[SCAN+rVV10] Hf2ZrSeTe5 in No. 156, at 8 GPa: density of states within about 0.2 eV of the Fermi level = 0.285 states/eV per atom
[HISS+SOC] AgCu2AuSn2 in I4mm, +3.6% shear strain between [110] and [001]: density of states within about 0.2 eV of the Fermi level = 0.262 states/eV per atom
[HSE06] MoNi3 in No. 223: shear modulus (Hill average) = 65.61 GPa, Young's modulus (Hill average) = 181.2 GPa, elastic constant C11 = 483.5 GPa, elastic constant C12 = 137.0 GPa, elastic constant C44 = 29.53 GPa, Poisson's ratio (Hill average) = 0.380
[PBEsol] Sr6AlFeO2 in Fm-3m, -0.5% uniaxial strain along [111]: density of states within about 0.2 eV of the Fermi level = 1.115 states/eV per atom, spin polarisation near the Fermi level = -61.10 %, largest spin moment on one atom = 2.757 μB, energy relative to the unstrained cell = 0.135 meV/atom, uniaxial stress, positive in tension = -0.376 GPa
[PET-OMat-S (machine-learned potential)] Ni5Ag in No. 123: lowest optical phonon at the zone centre (negative if imaginary) = 84.95 cm⁻¹
[DD-r²SCANH] NaCd2GaS4 in No. 121: computed band gap = 3.5 eV
[r2SCAN] CsTaF6 in Fm-3m (remark: without LO-TO splitting): highest zone-center phonon = 690 cm⁻¹
[BEEF-vdW] Cr3S2 in No. 139: formation energy = -0.2 eV per atom
[N12] B3PAsSb in No. 156: transverse speed of sound in a polycrystal = 4.828 km/s, elastic Debye temperature = 654.1 K
[HSE06] CsGaH4 in No. 216: formation energy = -0.2 eV per atom
[WC] V4AlZn5 in P1 (remark: doubtful: it includes the strain energy of another functional's geometry): energy of mixing from V2Al3 and V2Zn3 in the C2/m structure = -3.696 meV/atom
[PET-OMat-S (machine-learned potential)] Ag2HgSiSe3Te in No. 8, +1.5% biaxial strain in the (001) plane, other dimensions held (remark: without LO-TO splitting): highest zone-center phonon = 359 cm⁻¹